At the r2SCAN+U+rVV10 level, bonattite (CuSO<sub>4</sub>·3H<sub>2</sub>O) shows a Curie Weiss temperature of -0.32 K.